{"formula": "Zn3SiS2F6", "sg": "P-3m1, trigonal", "xc": "r2SCAN+D3(BJ)", "formation energy from the elements [eV atom⁻¹]": -2.15}